First-principles data

With evGW0@r2SCAN, we obtain for ordered Mg₀.₅Zn₀.₅GaAlO₄ (space group Imm2) an absorption edge at α = 10 μm⁻¹ of 7.041 eV, an optical reflectance for 589 nm light of 6.828 %, a real part of the complex refractive index at 589 nm of 1.708, an extinction coefficient at 589 nm of 0.000, a real part of the complex refractive index at 193 nm of 1.975 and an extinction coefficient at 193 nm of 0.026.